| crystal | space group | case | method | remark | result |
|---|---|---|---|---|---|
| a-SiO2 with 4.1 OH/nm² | - | reaction O-H* + (O)2ZrCl2* → (O)3ZrCl* + HCl (later ligand exchange; following O-H* + ZrCl4 → O-ZrCl3* + HCl and then O-H* + O-ZrCl3* → (O)2ZrCl2* + HCl; the grafted Zr is bonded to two O and one OH of the surface), 1.45 nm² cell | r2SCAN+rVV10 | not checked against measurements; one patch of a glass that a learned potential made | reaction energy (to the separated products) 1.32 eV; reaction energy (to the adsorbed products, before desorption) 0.70 eV; desorption energy of the gaseous product 0.62 eV |
| 4H-SiC | P63mc | Cu on Si's site, 4H polytype, charge -2, spin 1/2, on the hexagonal site of Si, about Cs symmetry, nucleus: Si with 4 C at 1.82 to 1.90 Å, 3.08 Å from the atom with the most spin, mean of 4 alike | DD-PBE0 on HSE06 geometries | the isotropic part lacks core polarization | isotropic ²⁹Si hyperfine coupling a 10.7 MHz; axial ²⁹Si hyperfine coupling b (A∥ = a + 2b) -0.32 MHz |
| N at the coincidence interface of Ru(0001) with two sheets of graphene | - | one solute atom per 0.82 nm², matched at 13:16 surface cells, rotated by 13.9°, graphene strained by -1% and -1% | rev-vdW-DF2 | the same calculation in r2SCAN missed its lab check; an idealized interface, with no sites tried inside the graphene | Rice-Wang change in the work of separation per solute atom (negative if embrittling) (solute on the graphene fracture surface) 4.40 eV |
| (100) surface of HfF4 with one extra HfF4 unit | - | reaction HfBr2* + 2 F* → HfF2Br2(g) at the added Hf atom (originally bonded to 6 F), 1.52 nm² cell | RPBE//r2SCAN+rVV10 | not checked against measurements | desorption energy of the etch product -0.39 eV |
| TiO2:Sc,H (rutile, 1 Sc_Ti + 1 H_i in 8 f.u.) | - | lowest arrangement found, stress-free, space group P1, the ideal rutile cell's axes a ≤ b | DFT-LDA | the same calculation in r2SCAN+rVV10 missed its lab check; undoped rutile TiO2 comes out much too soft | soft-mode frequency along a 80 cm-1; soft-mode frequency along b 176 cm-1; soft-mode frequency along c 209 cm-1; soft-mode share of the ionic permittivity along a 0.11; soft-mode share of the ionic permittivity along b 0.56; soft-mode share of the ionic permittivity along c 0.38 |
| gas-phase oxidative addition Rh(hfac)(CO)2 + H2 → RhH2(hfac)(CO)2 | - | hfac: hexafluoroacetylacetonate | ωB97X-D3(BJ) | - | H-H distance (broken bond, in the product) 2.02 Å; H-H Mayer bond order (broken bond, in the product) 0.02; Rh-H distance (shorter new bond in the product) 1.53 Å; Rh-H Mayer bond order (shorter new bond in the product) 0.90; Rh-H distance (longer new bond in the product) 1.55 Å; Rh-H Mayer bond order (longer new bond in the product) 0.89 |
| B4C | Cm | interstitial Al, with the pure elements as reservoirs | rev-vdW-DF2 with HSE06 band edges | a lower state may be missing; not checked against measurements | formation energy with Fermi level in mid gap 5.56 eV; most stable charge with Fermi level in mid gap 1 e |
| gas-phase EI fragmentation pathway ScCl2(NCO) + e⁻ → ScCl(NCO) + Cl⁺ + 2e⁻ | - | - | CCSD(T)//ωB97X-D3(BJ) | not checked against measurements | thermochemical threshold energy at 0 K 18.43 eV |
| wurtzite GaN doped with 8.33% La on the cation sites | - | (0001) film at -1% biaxial strain, one quasi-random Ga44La4N48 cell, single domain | GGA-PBEsol | not checked against measurements | elastic constant C11 300 GPa; elastic constant C12 136 GPa; elastic constant C13 105 GPa; elastic constant C33 329 GPa; elastic constant C44 73 GPa |
| a-In2O3 | - | O atom (bonded to 4 In at 2.14 to 2.30 Å), defect-free, quenched sample 1 | r2SCAN meta-GGA | such values missed their lab check; a learned potential made the glass | quadrupole coupling C_Q of ¹⁷O 1.02 MHz; field-gradient asymmetry η 0.46 |
| gas-phase reaction Hf(NHMe)(NMe2)3 → HfH(NMe2)3 + HN=CH2 | - | - | transition-state theory on PBE0-D3(BJ) | not checked against measurements; the saddle lies below the separated products | log10 of the high-pressure rate constant in s⁻¹ (200 °C) -8.9; log10 of the high-pressure rate constant in s⁻¹ (300 °C) -5.2; log10 of the high-pressure rate constant in s⁻¹ (400 °C) -2.5 |
| wurtzite Ga0.75Sc0.25N doped with 2.08% Y on the cation sites | - | stress-free, one quasi-random Ga35Sc12YN48 cell, uniform polarization reversal through the layered hexagonal structure | GGA-PBEsol | the same calculation in r2SCAN+rVV10 missed its lab check; real films switch at far lower fields | intrinsic coercive field from the path's steepest slope (forward) 22.8 MV/cm; intrinsic coercive field from the path's steepest slope (backward) 22.8 MV/cm |
| wurtzite aluminum nitride | P63mc | Ge at the N position, charge +2, spin 3/2, about C3v symmetry, nucleus: Al with 4 N at 1.86 to 2.11 Å, 1 Ge at 2.44 Å and 3 Al at 2.61 Å, 2.44 Å from the atom with the most spin | HSE06 hybrid DFT | - | quadrupole coupling eQVzz/h of ²⁷Al 13.2 MHz; field-gradient asymmetry η 0.00; net spin on the atom (in its Voronoi cell) 0.074 electrons; net s spin on the atom (in its PAW sphere) -0.004 electrons; net p spin on the atom (in its PAW sphere) 0.013 electrons; net d spin on the atom (in its PAW sphere) 0.018 electrons |
| rutile TiO2 with 2 B for Ti and 1 O vacancy in 16 formula units | - | lowest arrangement found, stress-free, space group P1 | GGA-PBEsol | not checked against measurements | lowest zone-center optical phonon (47-atom cell, no LO-TO splitting) 80 cm-1; highest zone-center optical phonon (47-atom cell, no LO-TO splitting) 1180 cm-1 |
| reaction Ti(CH3CH(CH3)O)3N* → Ti(CH3CH(CH3)O)2N* + CH3CH(CH3)O* on N/Ti-terminated TiN(100) | - | - | rev-vdW-DF2 | this method puts whole depositions too far uphill | reaction energy (each species adsorbed separately) 0.67 eV |
| Cl adatom defect on a suspended 1T-SnS2 monolayer | - | - | r2SCAN+rVV10 | one charge is never the lowest in HSE06 (negative U); such values missed their lab check | transition level above valence band (+1/0) 1.25 eV; transition level below conduction band (+1/0) 0.70 eV; transition level relative to the vacuum level (+1/0) -5.86 eV; transition level above valence band (0/-1) 1.39 eV; transition level below conduction band (0/-1) 0.56 eV; transition level relative to the vacuum level (0/-1) -5.72 eV |
| gaseous MoCl5(NHtBu) | - | name: (tert-butylamido)pentachloromolybdenum | ωB97X-D3(BJ) | the neutral has a lower form | largest Cl-Mo-N angle 159 degrees |
| gas-phase ion-pair formation e⁻ + Si(OH)2(OEt) → Si(OH)(OEt)⁺ + OH⁻ + e⁻ | - | - | ωB97M-V//ωB97X-D3(BJ) | not checked against measurements | thermochemical threshold energy at 0 K 10.20 eV |
| 1,2,4-triazole adsorbed on W(110), with half a layer of O in threefold hollows (2×1) | - | coverage 0.88 per nm², reacted: split into C2H2N3 (on W) and H (on W), 1 C-H bond opened | vdW-DF2 | not checked against measurements; other products may be lower | reactive adsorption energy from the gas (negative if exothermic) -1.14 eV |
| delta-hafnium nitride | - | (110) top surface, current in that plane and perpendicular to [1-10], single crystal with fully diffuse surfaces | r2SCAN + a Boltzmann size-effect model | not checked against measurements; its bulk resistivity comes from a calculation that missed its lab check | thin-film resistivity at 295 K (5 nm thick) 20.8 μΩ cm; thin-film resistivity at 295 K (10 nm thick) 18.0 μΩ cm; thin-film resistivity at 295 K (20 nm thick) 16.6 μΩ cm |
| solution reaction HF + As(OH)2(OAs(OH)2) → AsF(OH)2 + As(OH)3 (solvent: water) | - | undissociated molecules at 1 mol/L in pure water, no explicit solvent | r2SCAN-D4/SMD//B3LYP-D4 | checked against only a few measurements; the continuum hydrates HF too weakly | Gibbs energy of reaction at 25 °C -43.7 kJ/mol |
| a single Ti adatom on bare GaN(10-10) | - | - | r2SCAN+rVV10 | this method missed its lab check on metal adatoms; one such structure, met by chance | adsorption energy from the free atom, once it has entered or rearranged the surface -5.963 eV |
| H3O⁺-mediated Si–N hydrolysis in the SiN_x cluster model Si(NH2)3-NHSiF3 in aqueous acid | - | 3 further explicit waters, etchant at 1 mol/L, associative path | LC-ωPBE-D3(BJ)/SMD//B3LYP-D4 | this method missed its lab check; the vibrations don't confirm a saddle | Gibbs energy of the first transition state relative to the separated reactants (Si-O forms, 25 °C) 5.4 kJ/mol |
| elementary step CCHCHC(CC)CC* + * → CCHCHCCC* + C2* on Ru(10-11) | - | - | rev-vdW-DF2 | this method missed its lab check; the barrier may be far too high, as the path may not begin at the reactant's lowest pose | activation barrier from the adsorbed reactant 1.11 eV |